Calculated properties

Q: What does r²SCAN + Boltzmann transport give for bare, step-free CsCl-type NiAl(111) surface with Al as the terminating layer (128 Å² surface cell) (remark: this method missed its lab check on pure metals)?
A: The fraction of drift momentum lost in surface scattering, 1 - p (0 if specular) is 0.775, the one surface's contribution to (ρ − ρ0)d in a thick film is 12.23 μΩ cm nm, the 1 - p, unrelaxed (0 for a specular surface) is 0.777 and the thickness-normalised excess resistivity Δρ·d for one surface of a thick film, 100% diffuse scattering is 15.79 μΩ cm nm.

Q: What does r²SCAN ΔSCF on r²SCAN+rVV10 geometries give for a C atom (bonded to 3 H and C) of intact adsorbed EtCOOH on Ru(0001) surface with a 1/4 ML p(2×2) oxygen adlayer in hcp hollow sites (coverage 0.99 per nm²) (remark: not checked against measurements; the hole is probably overscreened in this small cell)?
A: The binding-energy shift of the C 1s photoelectron peak, vacuum-referenced by adding the adsorbate-free surface's work function, relative to C attached to 3 H and one C in gas-phase propanoic acid is -0.67 eV and the final-state (screening) part of the C 1s shift (relative to C bonded to 3 H and C in gaseous EtCOOH, after adding the adsorbate-free surface's work function) is -1.50 eV.

Task: estimate the rev-vdW-DF2 result for subsurface interstitial O under the Al-terminated Al3Ti(110) surface (the most weakly bound atom of an adsorbed layer of 5.7 O atoms/nm² (4 per cell), with the others left on the surface, most stable site 2.15 to 4.3 Å deep).
Answer: perpendicular height of oxygen measured from the outermost atoms of the clean surface -3.84 Å, closest oxygen–aluminum contact distance 1.82 Å, closest oxygen–titanium contact distance 1.97 Å, shortest distance from this oxygen atom to another oxygen atom of the layer 4.83 Å and Bader charge on O -1.75 e

Q: What does r²SCAN+rVV10 give for H2O adsorbed on a full inhibitor layer of bis(dimethylamino)dimethylsilane (bound by SiMe2(NMe2)2 → SiC4H12N* + C2H6N*; 1.3 per nm²) on clean W(110) surface (1.48 nm² cell)?
A: The minimum interatomic distance between O of the adsorbed molecule and W of the substrate surface is 2.30 Å and the q_Bader of the adsorbed molecule is -0.03 e.

Task: estimate the r²SCAN+rVV10 result for a single Cr adatom on the adsorbate-free Ti-terminated TiN(111) face (remark: this method missed its lab check on metal adatoms; the program warned about an electronic state; the slab's magnetism may be an artefact).
Answer: Eb of the adatom relative to the free atom (negative = bound) -3.073 eV

Q: What does r²SCAN give for an intact H2 molecule in the interstitial space of amorphous In–Ga–Zn oxide (In/Ga/Zn = 1/3/2) (remark: a learned potential made the glass; not checked against measurements)?
A: The standard deviation over void-adjacent sites of the lowest single-step barrier for H2 dissociation into a metal-bound H and a hydroxyl in charge state 0 is 0.14 eV and the H2 migration barrier standard deviation (lowest single hop per site, over sites next to voids, defect charge 0) is 0.29 eV.

Task: estimate the r²SCAN+rVV10 result for the etch step H2O2(g) → H2O (near the surface, with no covalent bond to it) + O (on its neighbour Ge and the site's own Si), with the surface's Ge-Si parted (the first reaction of H2O2 near the Si-Ge dimer bond of (*Ge)2(*GeH)SiH) on Si0.5Ge0.5(100)-(2×1) slab with every dimer atom bonded to a single H (at a site where one Si atom starts bonded to H at 1.49, Ge at 2.38, Ge at 2.39, Ge at 2.44 Å, 1.22 nm² cell) (remark: one random arrangement of the alloy).
Answer: r‡(O-O), bond cleaved in the reaction 1.70 Å and lower limit of the imaginary vibrational frequency at the transition state 400 cm-1

Task: estimate the r²SCAN+rVV10 result for Ca/Hf co-substituted wurtzite AlN with cation-site fractions of 16.7% Ca and 16.7% Hf ((0001) film at -2% biaxial strain, one quasi-random Al32Ca8Hf8N48 cell) (remark: this method missed its lab check).
Answer: thickness-extensional coupling factor squared, k_t² 5.9 %

Task: estimate the GGA-PBEsol result for Pca2₁ ZrO2 with 3.12% Ba on cation sites, compensated by vacancies on 1.56% of O sites (stress-free, one quasi-random Zr31BaO63 cell).
Answer: average clamped static dielectric constant 26.7, ε11^S (static, a = long axis) 23.2, κ along b (static, fixed strain) 28.3 and static k value along the polar c axis at fixed strain 28.5

Q: What does r²SCAN give for an O atom (bonded to 1 In, 1 Ga and 1 Zn at 1.79 to 2.08 Å) in low-density amorphous structure of InGaZnO4 at 5.53 grams per cubic centimetre (defect-free, quenched sample 6) (remark: such values missed their lab check; a learned potential made the glass)?
A: The ¹⁷O NMR quadrupolar coupling parameter C_Q is 5.24 MHz and the quadrupolar asymmetry parameter ηQ is 0.47.

Task: estimate the r²SCAN + T-matrix and Boltzmann transport result for a Sn atom occupying a Si lattice site (Sn_{Si}) in beta-silicon nitride (charge -2, Sn relaxed off the site, like an interstitial beside a vacancy, no free-carrier scattering, 1e20 defects/cm³, averaged over directions) (remark: this method missed its lab check on dopants that give free carriers; the defect's scattering is probably a little low; this method makes the pure crystal's conductivity far too high).
Answer: lattice thermal conductivity at 300 K with defect scattering from force-constant changes only 91.8 W/(m·K)

Q: What does r²SCAN-D4//ωB97X-D3(BJ) give for F⁺ fragment ion production via e⁻ + RuFCl3 → RuCl3 + F⁺ + 2e⁻ in the gas phase (remark: not checked against measurements; a ground state's spin is unsure)?
A: The thermochemical threshold Eth(0 K) is 20.90 eV.

Task: estimate the PBEsol on rescaled r²SCAN geometries result for a freestanding NW (wire axis ∥ [001], D = 0.59 nm) of dimolybdenum nitride (Mo2N) (No. 141) (18 atoms per repeat, as Mo12N6) (remark: this method missed its lab check on elements' work functions; counted from a Fermi level inside its gap).
Answer: work function 3.76 eV

Q: What does r²SCAN+rVV10 give for a pseudomorphic Pd overlayer on Fe(100) (remark: this method missed its lab check on wetting; this method wrongly makes the bulk metal magnetic)?
A: The energy change per atom on transferring metal from its unstrained bulk to monolayer 1 (negative when it wets) is -0.69 eV, the ΔE per atom for adding monolayer 2 from unstrained bulk metal is 0.11 eV, the ΔE per atom for adding monolayer 3 from unstrained bulk metal is 0.05 eV and the difference in surface energy between the 1 ML-covered and clean substrate, film atoms referenced to the bulk metal is -1.35 J m⁻².

Task: estimate the r²SCAN result for iridium (Ir) (No. 225) (under a constant hydrostatic pressure of 4 GPa, in tension along [100], other stresses relaxed, stress and strain counted from the hydrostatic state).
Answer: minimum phonon frequency over q-points commensurate with a small supercell at a tensile strain of 10% (excluding acoustic modes at Γ, imaginary given as negative) 1.52 THz

Q: What does optB88-vdW//rev-vdW-DF2 give for CH3C(O)2CHC(CH2)O(a) → CH3C(O)2CC(CH2)O(a) + H(a) on the Mo(111) facet (remark: the same calculation in rev-vdW-DF2 missed its lab check)?
A: The forward activation barrier from the adsorbed reactant is 0.99 eV.